Calculated properties

BaPtO3 (Pnma), temperature: 300; Boltzmann equation in r2SCAN; r2SCAN BTE lattice thermal conductivity at room temperature, averaged over x, y and z: 10.53 W/(m·K); r2SCAN phonon thermal conductivity κph in the direction of poorest heat conduction at room temperature: 2.64 W/(m·K); maximum-to-minimum directional phonon thermal conductivity ratio at room temperature from the r²SCAN functional: 10.0; mean relative phonon linewidth at room temperature (r2SCAN): 1.3 %; wave-like tunneling fraction of the lattice thermal conductivity at room temperature from the Boltzmann transport equation with r2SCAN: 2.32 %
CuCdAuSiTe4 (I-4), temperature: 300; Boltzmann equation in r2SCAN+rVV10; r2SCAN BTE lattice thermal conductivity at room temperature, averaged over x, y and z: 0.72 W/(m·K); lowest principal lattice thermal conductivity at room temperature from the phonon Boltzmann equation with r2SCAN force constants: 0.63 W/(m·K); κL,max/κL,min at room temperature (r2SCAN, BTE): 1.21; ⟨Γ/ω⟩ (phonon BTE, r2SCAN, 300 K): 5.30 %; wave-like tunneling fraction of the lattice thermal conductivity at room temperature from the Boltzmann transport equation with r2SCAN: 14.78 %
BaMg6Si2As2 (I4/mmm), temperature: 300; Boltzmann equation in r2SCAN; r2SCAN BTE lattice thermal conductivity at room temperature, averaged over x, y and z: 2.09 W/(m·K); r2SCAN phonon thermal conductivity κph in the direction of poorest heat conduction at room temperature: 0.54 W/(m·K); maximum-to-minimum directional phonon thermal conductivity ratio at room temperature from the r²SCAN functional: 5.3; mean relative phonon linewidth at room temperature (r2SCAN): 2.1 %; wave-like tunneling fraction of the lattice thermal conductivity at room temperature from the Boltzmann transport equation with r2SCAN: 8.73 %
GaAsO4 (P21/c), temperature: 300; Boltzmann equation in r2SCAN; r2SCAN BTE lattice thermal conductivity at room temperature, averaged over x, y and z: 22.93 W/(m·K); lowest principal lattice thermal conductivity at room temperature from the phonon Boltzmann equation with r2SCAN force constants: 19.47 W/(m·K); κL,max/κL,min at room temperature (r2SCAN, BTE): 1.52; ⟨Γ/ω⟩ (phonon BTE, r2SCAN, 300 K): 1.10 %; wave-like tunneling fraction of the lattice thermal conductivity at room temperature from the Boltzmann transport equation with r2SCAN: 1.88 %
CdGaSbS (Pmn2_1), temperature: 300; Boltzmann equation in r2SCAN; r2SCAN BTE lattice thermal conductivity at room temperature, averaged over x, y and z: 8.59 W/(m·K); lowest principal lattice thermal conductivity at room temperature from the phonon Boltzmann equation with r2SCAN force constants: 7.08 W/(m·K); κL,max/κL,min at room temperature (r2SCAN, BTE): 1.40; ⟨Γ/ω⟩ (phonon BTE, r2SCAN, 300 K): 1.18 %; wave-like tunneling fraction of the lattice thermal conductivity at room temperature from the Boltzmann transport equation with r2SCAN: 0.53 %
orthorhombic Y2TiO5, temperature: 300; Boltzmann equation in r2SCAN; r2SCAN BTE lattice thermal conductivity at room temperature, averaged over x, y and z: 7.73 W/(m·K); r2SCAN phonon thermal conductivity κph in the direction of poorest heat conduction at room temperature: 6.30 W/(m·K); κL,max/κL,min at room temperature (r2SCAN, BTE): 1.67; ⟨Γ/ω⟩ (phonon BTE, r2SCAN, 300 K): 1.96 %; wave-like tunneling fraction of the lattice thermal conductivity at room temperature from the Boltzmann transport equation with r2SCAN: 7.46 %
Cs4GeSe4 (P-43n), temperature: 300; Boltzmann equation in r2SCAN+rVV10; r2SCAN BTE lattice thermal conductivity at room temperature, averaged over x, y and z: 0.42 W/(m·K); lowest principal lattice thermal conductivity at room temperature from the phonon Boltzmann equation with r2SCAN force constants: 0.42 W/(m·K); κL,max/κL,min at room temperature (r2SCAN, BTE): 1.00; mode-averaged phonon linewidth normalized by frequency at room temperature in r2SCAN with van der Waals corrections: 5.3 %; relative coherence contribution to the lattice thermal conductivity at room temperature (dispersion-corrected r2SCAN): 43 %
HgAs2 (P43212), temperature: 300; Boltzmann equation in r2SCAN; r2SCAN BTE lattice thermal conductivity at room temperature, averaged over x, y and z: 1.33 W/(m·K); lowest principal lattice thermal conductivity at room temperature from the phonon Boltzmann equation with r2SCAN force constants: 1.29 W/(m·K); κL,max/κL,min at room temperature (r2SCAN, BTE): 1.10; ⟨Γ/ω⟩ (phonon BTE, r2SCAN, 300 K): 1.47 %; wave-like tunneling fraction of the lattice thermal conductivity at room temperature from the Boltzmann transport equation with r2SCAN: 3.74 %
YScTe2Se2 (P21), temperature: 300; Boltzmann equation in r2SCAN; r2SCAN BTE lattice thermal conductivity at room temperature, averaged over x, y and z: 0.79 W/(m·K); lowest principal lattice thermal conductivity at room temperature from the phonon Boltzmann equation with r2SCAN force constants: 0.56 W/(m·K); κL,max/κL,min at room temperature (r2SCAN, BTE): 1.83; ⟨Γ/ω⟩ (phonon BTE, r2SCAN, 300 K): 5.00 %; wave-like tunneling fraction of the lattice thermal conductivity at room temperature from the Boltzmann transport equation with r2SCAN: 21.24 %
CaGe(BO3)2 (R-3), temperature: 300; Boltzmann equation in r2SCAN; r2SCAN BTE lattice thermal conductivity at room temperature, averaged over x, y and z: 13.26 W/(m·K); r2SCAN phonon thermal conductivity κph in the direction of poorest heat conduction at room temperature: 8.70 W/(m·K); κL,max/κL,min at room temperature (r2SCAN, BTE): 1.80; ⟨Γ/ω⟩ (phonon BTE, r2SCAN, 300 K): 1.09 %; wave-like tunneling fraction of the lattice thermal conductivity at room temperature from the Boltzmann transport equation with r2SCAN: 2.17 %
Ba4Mn2O7 (Cmce), temperature: 300; Boltzmann equation in r2SCAN (remark: without scattering by spins); r2SCAN BTE lattice thermal conductivity at room temperature, averaged over x, y and z: 5.36 W/(m·K); lowest principal lattice thermal conductivity at room temperature from the phonon Boltzmann equation with r2SCAN force constants: 4.55 W/(m·K); κL,max/κL,min at room temperature (r2SCAN, BTE): 1.27
MgAs2O6 (P-31m), temperature: 300, grain: 20; Boltzmann equation in r2SCAN; r2SCAN BTE lattice thermal conductivity at room temperature, averaged over x, y and z: 19.66 W/(m·K); lowest principal lattice thermal conductivity at room temperature from the phonon Boltzmann equation with r2SCAN force constants: 9.31 W/(m·K); κL,max/κL,min at room temperature (r2SCAN, BTE): 2.67; ⟨Γ/ω⟩ (phonon BTE, r2SCAN, 300 K): 0.89 %; wave-like tunneling fraction of the lattice thermal conductivity at room temperature from the Boltzmann transport equation with r2SCAN: 1.45 %; mean phonon thermal conductivity κph at room temperature and 20 nm grain size calculated with the r2SCAN functional: 7 W/(m·K)
molybdenite (MoS2) (P6_3/mmc), temperature: 300; Boltzmann equation in r2SCAN+D4; r2SCAN BTE lattice thermal conductivity at room temperature, averaged over x, y and z: 66.62 W/(m·K); minimum over directions of the lattice thermal conductivity (LTC) at room temperature using r²SCAN with a dispersion correction: 3.84 W/(m·K); κL,max/κL,min at room temperature (r2SCAN, BTE): 25.51; mode-averaged phonon linewidth normalized by frequency at room temperature in r2SCAN with van der Waals corrections: 0.2 %; wave-like tunneling fraction of the lattice thermal conductivity at room temperature from the Boltzmann transport equation with r2SCAN: 0.04 % [measured: thermal conductivity 50 W/(m K) (multilayer, approximate)]
sulvanite Cu3NbTe4, temperature: 300; Boltzmann equation in r2SCAN; r2SCAN BTE lattice thermal conductivity at room temperature, averaged over x, y and z: 5.05 W/(m·K); lowest principal lattice thermal conductivity at room temperature from the phonon Boltzmann equation with r2SCAN force constants: 5.05 W/(m·K); κL,max/κL,min at room temperature (r2SCAN, BTE): 1.00; ⟨Γ/ω⟩ (phonon BTE, r2SCAN, 300 K): 1.06 %; wave-like tunneling fraction of the lattice thermal conductivity at room temperature from the Boltzmann transport equation with r2SCAN: 0.94 %
ZB InP, temperature: 300, grain: 20; Boltzmann equation in r2SCAN+rVV10; r2SCAN BTE lattice thermal conductivity at room temperature, averaged over x, y and z: 70.73 W/(m·K); lowest principal lattice thermal conductivity at room temperature from the phonon Boltzmann equation with r2SCAN force constants: 70.73 W/(m·K); κL,max/κL,min at room temperature (r2SCAN, BTE): 1.00; ⟨Γ/ω⟩ (phonon BTE, r2SCAN, 300 K): 0.28 %; wave-like tunneling fraction of the lattice thermal conductivity at room temperature from the Boltzmann transport equation with r2SCAN: 0.40 %; average lattice thermal conductivity at room temperature for a grain size of 20 nm (r2SCAN+rVV10): 5.22 W/(m·K) [measured: thermal conductivity 70 W/(m K) (zincblende, 298 K)]
BeSnP2 (I-42d), temperature: 300, grain: 20; Boltzmann equation in r2SCAN; r2SCAN BTE lattice thermal conductivity at room temperature, averaged over x, y and z: 35.67 W/(m·K); lowest principal lattice thermal conductivity at room temperature from the phonon Boltzmann equation with r2SCAN force constants: 33.10 W/(m·K); κL,max/κL,min at room temperature (r2SCAN, BTE): 1.12; ⟨Γ/ω⟩ (phonon BTE, r2SCAN, 300 K): 0.28 %; wave-like tunneling fraction of the lattice thermal conductivity at room temperature from the Boltzmann transport equation with r2SCAN: 0.38 %; mean phonon thermal conductivity κph at room temperature and 20 nm grain size calculated with the r2SCAN functional: 3.97 W/(m·K)
Au3AsS3 (R3c), temperature: 300; Boltzmann equation in r2SCAN+rVV10; r2SCAN BTE lattice thermal conductivity at room temperature, averaged over x, y and z: 0.89 W/(m·K); lowest principal lattice thermal conductivity at room temperature from the phonon Boltzmann equation with r2SCAN force constants: 0.83 W/(m·K); κL,max/κL,min at room temperature (r2SCAN, BTE): 1.22; ⟨Γ/ω⟩ (phonon BTE, r2SCAN, 300 K): 1.49 %; wave-like tunneling fraction of the lattice thermal conductivity at room temperature from the Boltzmann transport equation with r2SCAN: 10.27 %
RbGe3As3 (Pnma), temperature: 300; Boltzmann equation in r2SCAN; r2SCAN BTE lattice thermal conductivity at room temperature, averaged over x, y and z: 2.13 W/(m·K); lowest principal lattice thermal conductivity at room temperature from the phonon Boltzmann equation with r2SCAN force constants: 0.44 W/(m·K); κL,max/κL,min at room temperature (r2SCAN, BTE): 11.16; ⟨Γ/ω⟩ (phonon BTE, r2SCAN, 300 K): 1.48 %; wave-like tunneling fraction of the lattice thermal conductivity at room temperature from the Boltzmann transport equation with r2SCAN: 3.72 %
In4S3 (Cmc2_1), temperature: 300; Boltzmann equation in r2SCAN; r2SCAN BTE lattice thermal conductivity at room temperature, averaged over x, y and z: 0.68 W/(m·K); lowest principal lattice thermal conductivity at room temperature from the phonon Boltzmann equation with r2SCAN force constants: 0.46 W/(m·K); κL,max/κL,min at room temperature (r2SCAN, BTE): 2.41; ⟨Γ/ω⟩ (phonon BTE, r2SCAN, 300 K): 5.30 %; wave-like tunneling fraction of the lattice thermal conductivity at room temperature from the Boltzmann transport equation with r2SCAN: 19.74 %
CsGaSe2-mC64, temperature: 300; Boltzmann equation in r2SCAN+rVV10; r2SCAN BTE lattice thermal conductivity at room temperature, averaged over x, y and z: 0.86 W/(m·K); lowest principal lattice thermal conductivity at room temperature from the phonon Boltzmann equation with r2SCAN force constants: 0.42 W/(m·K); κL,max/κL,min at room temperature (r2SCAN, BTE): 2.57; mode-averaged phonon linewidth normalized by frequency at room temperature in r2SCAN with van der Waals corrections: 2.2 %; relative coherence contribution to the lattice thermal conductivity at room temperature (dispersion-corrected r2SCAN): 18 %
YSi3O (P-3m1), temperature: 300; Boltzmann equation in r2SCAN; r2SCAN BTE lattice thermal conductivity at room temperature, averaged over x, y and z: 15.17 W/(m·K); r2SCAN phonon thermal conductivity κph in the direction of poorest heat conduction at room temperature: 4.87 W/(m·K); maximum-to-minimum directional phonon thermal conductivity ratio at room temperature from the r²SCAN functional: 4.2; mean relative phonon linewidth at room temperature (r2SCAN): 1.0 %; wave-like tunneling fraction of the lattice thermal conductivity at room temperature from the Boltzmann transport equation with r2SCAN: 1.68 %
MnF2 (Pa-3), temperature: 300; Boltzmann equation in r2SCAN (remark: without scattering by spins); r2SCAN BTE lattice thermal conductivity at room temperature, averaged over x, y and z: 3.42 W/(m·K); lowest principal lattice thermal conductivity at room temperature from the phonon Boltzmann equation with r2SCAN force constants: 3.42 W/(m·K); κL,max/κL,min at room temperature (r2SCAN, BTE): 1.00 [measured: MnF2 (P42/mnm): thermal conductivity 7.7 W/(m K) (single crystal, along a, 300 K)]
SrPb4Se5 (I4/m), temperature: 300; Boltzmann equation in r2SCAN+rVV10; r2SCAN BTE lattice thermal conductivity at room temperature, averaged over x, y and z: 1.27 W/(m·K); lowest principal lattice thermal conductivity at room temperature from the phonon Boltzmann equation with r2SCAN force constants: 1.19 W/(m·K); κL,max/κL,min at room temperature (r2SCAN, BTE): 1.19; ⟨Γ/ω⟩ (phonon BTE, r2SCAN, 300 K): 7.24 %; wave-like tunneling fraction of the lattice thermal conductivity at room temperature from the Boltzmann transport equation with r2SCAN: 21.59 %
Hg2CdZnSe4 (I-42m), temperature: 300; Boltzmann equation in r2SCAN+rVV10; r2SCAN BTE lattice thermal conductivity at room temperature, averaged over x, y and z: 0.70 W/(m·K); lowest principal lattice thermal conductivity at room temperature from the phonon Boltzmann equation with r2SCAN force constants: 0.48 W/(m·K); κL,max/κL,min at room temperature (r2SCAN, BTE): 1.68; mode-averaged phonon linewidth normalized by frequency at room temperature in r2SCAN with van der Waals corrections: 5.6 %; wave-like tunneling fraction of the lattice thermal conductivity at room temperature from the Boltzmann transport equation with r2SCAN: 16.04 %